Compound  Case  Method  Remark  Electronic energy of the singlet relative to the triplet [eV]
gaseous Ni(O2CH)⁻  triplet, anion of: (formato)nickel  ωB97M-V//ωB97X-D3(BJ)  the singlet is spin-contaminated, so the true gap is probably about twice this; a ground state's spin is unsure  0.05
gaseous Co(CO)⁻  triplet, anion of: carbonylcobalt  r2SCAN-D4//ωB97X-D3(BJ)  the singlet is spin-contaminated, so the true gap is probably about twice this  0.29
gaseous FeCpMe(CO)  name: carbonyl(cyclopentadienyl)(methyl)iron  B2GP-PLYP-D3(BJ)//ωB97X-D3(BJ)  the singlet is spin-contaminated, so the true gap is probably about twice this  0.54
gaseous WSCl2  name: dichlorosulfidotungsten  ωB97M-V//ωB97X-D3(BJ)  the singlet is spin-contaminated, so the true gap may differ much; a ground state's spin is unsure  0.04
gaseous RhMe2⁺  triplet, cation of: dimethylrhodium  B2GP-PLYP-D3(BJ)//ωB97X-D3(BJ)  the singlet is spin-contaminated, so the true gap may differ much; a ground state's spin is unsure  0.03
gaseous BiBr2⁻  triplet, anion of: bismuth dibromide  r2SCAN-D4//ωB97X-D3(BJ)  -  0.40
gaseous SeI⁺  triplet, cation of: selenium monoiodide  PBE0-D3(BJ)//ωB97X-D3(BJ)  the singlet is spin-contaminated, so the true gap is probably about twice this  0.26
gaseous MoCl3(NCMe)⁺  triplet, cation of: (acetonitrile)trichloromolybdenum  PBE0-D3(BJ)//ωB97X-D3(BJ)  the singlet is spin-contaminated, so the true gap is probably about twice this  0.33
gaseous GeI⁻  triplet, anion of: iodogermylidyne radical  B2GP-PLYP-D3(BJ)//ωB97X-D3(BJ)  the singlet is spin-contaminated, so the true gap is probably about twice this  0.25
gaseous HfEt⁻  triplet, anion of: ethylhafnium  B2GP-PLYP-D3(BJ)//ωB97X-D3(BJ)  the singlet is spin-contaminated, so the true gap is probably about twice this; more diffuse functions might bind the anion more; the ion is at best metastable  0.17
gaseous P(CF3)  name: (trifluoromethyl)phosphorus  r2SCAN-D4//ωB97X-D3(BJ)  the singlet is spin-contaminated, so the true gap is probably about twice this  0.29
gaseous Si(OtBu)⁻  triplet, anion of: (tert-butoxo)silicon  B2GP-PLYP-D3(BJ)//ωB97X-D3(BJ)  the singlet is spin-contaminated, so the true gap is probably about twice this  0.19
gaseous Ta(OMe)2⁻  triplet, anion of: dimethoxotantalum  B2GP-PLYP-D3(BJ)//ωB97X-D3(BJ)  the singlet is spin-contaminated, so the true gap is probably about twice this; a ground state's spin is unsure; spin-contaminated  0.18
gaseous RhCp  name: (cyclopentadienyl)rhodium  r2SCAN-D4//ωB97X-D3(BJ)  the singlet is spin-contaminated, so the true gap is probably about twice this  0.24
gaseous Sb(NH2)  name: amidoantimony  PBE0-D3(BJ)//ωB97X-D3(BJ)  the singlet is spin-contaminated, so the true gap may differ much; a ground state's spin is unsure  0.18
gaseous RuO2I⁺  triplet, cation of: iododioxoruthenium  PBE0-D3(BJ)//ωB97X-D3(BJ)  the singlet is spin-contaminated, so the true gap is probably about twice this; a ground state's spin is unsure  0.03
gaseous CoCp(CO)(NH3)  name: ammine(carbonyl)(cyclopentadienyl)cobalt  ωB97M-V//ωB97X-D3(BJ)  a ground state's spin is unsure  0.11
gaseous VO(OiPr)  name: isopropoxooxovanadium  r2SCAN-D4//ωB97X-D3(BJ)  the singlet is spin-contaminated, so the true gap is probably about twice this  0.21
gaseous Rh(NH2)  name: amidorhodium  ωB97M-V//ωB97X-D3(BJ)  the singlet is spin-contaminated, so the true gap is probably about twice this  0.22
gaseous Ir(CNMe)⁺  triplet, cation of: (methyl isocyanide)iridium  B2GP-PLYP-D3(BJ)//ωB97X-D3(BJ)  the singlet is spin-contaminated, so the true gap is probably about twice this  0.25
gaseous ReF5  name: rhenium pentafluoride  r2SCAN-D4//ωB97X-D3(BJ)  the singlet is spin-contaminated, so the true gap is probably about twice this  0.36
gaseous Zr(NEtMe)⁺  triplet, rearranged, cation of: (ethylmethylamido)zirconium  ωB97M-V//ωB97X-D3(BJ)  the singlet is spin-contaminated, so the true gap is probably about twice this  0.16
gaseous TiBr⁺  triplet, cation of: titanium monobromide  r2SCAN-D4//ωB97X-D3(BJ)  the singlet is spin-contaminated, so the true gap is probably about twice this; an electronic state is unsure  0.50
gaseous MoHCl4⁻  triplet, anion of: tetrachlorohydridomolybdenum  r2SCAN-D4//ωB97X-D3(BJ)  the singlet is spin-contaminated, so the true gap is probably about twice this  0.39
gaseous SeMe⁺  triplet, cation of: methylselenium  ωB97M-V//ωB97X-D3(BJ)  the singlet is spin-contaminated, so the true gap is probably about twice this  0.39
gaseous MoOCl⁻  triplet, anion of: chlorooxomolybdenum  PBE0-D3(BJ)//ωB97X-D3(BJ)  the singlet is spin-contaminated, so the true gap is probably about twice this; a ground state's spin is unsure  0.29
gaseous TaCl2I  name: dichloroiodotantalum  B2GP-PLYP-D3(BJ)//ωB97X-D3(BJ)  the singlet is spin-contaminated, so the true gap may differ much; a ground state's spin is unsure  0.07
gaseous IrBr4⁻  triplet, anion of: iridium tetrabromide  r2SCAN-D4//ωB97X-D3(BJ)  the singlet is spin-contaminated, so the true gap is probably about twice this  0.21
gaseous PdO(OH)⁺  triplet, cation of: hydroxooxopalladium  B2GP-PLYP-D3(BJ)//ωB97X-D3(BJ)  the singlet is spin-contaminated, so the true gap may differ much  0.28
gaseous WMe3⁻  triplet, anion of: trimethyltungsten  r2SCAN-D4//ωB97X-D3(BJ)  the singlet is spin-contaminated, so the true gap is probably about twice this  0.48
gaseous TiCp⁺  triplet, cation of: (cyclopentadienyl)titanium  ωB97M-V//ωB97X-D3(BJ)  the singlet is spin-contaminated, so the true gap is probably about twice this  0.38
gaseous IrOCl2⁻  triplet, anion of: dichlorooxoiridium  ωB97M-V//ωB97X-D3(BJ)  the singlet is spin-contaminated, so the true gap is probably about twice this  0.22